First-principles data

r2SCAN+rVV10 predicts that Cr2AsTe6 (P-31m) has a net magnetization of 0.49 μB/atom.
r2SCAN+D3(BJ)-ATM+SOC predicts that fcc argon has a cell volume per atom of 37.3 A^3/atom.
EAM (force field) predicts that Cu2Al3 (P-3m1) (+2.4% uniaxial strain along [1-100]) has a cell volume per atom of 13.8 A^3/atom.
rVV10 gives C6H4S4 (P21/c) (at 1.5 GPa) (remark: without LO-TO splitting) a highest Γ-point phonon frequency of 3151 1/cm.